CaSnTe2 (space group P4/nmm) / r2SCAN+rVV10 / atomic volume 32.0 Å³ per atom
tetragonal AlLiTe₂ (space group I4̄2d, no. 122) / HSE06+D3 / atomic volume 28.0 Å³ per atom